First-principles data

Hf₂Ti₂C₃ (C2/m); SOGGA; average DOS within approximately ±0.2 eV of the Fermi level: 0.372 states/eV per atom
IrRhZnAl (P4̄3m); hybrid DFT (HSE06); average DOS within approximately ±0.4 eV of the Fermi level: 0.220 states/eV per atom
PbInN (P4/nmm); DFT-LDA; formation energy per atom: 0.22 eV/atom
Lu₂Os₂O₇ (Fd3̄m); MVS; net magnetic moment μ: 0.36 μB per atom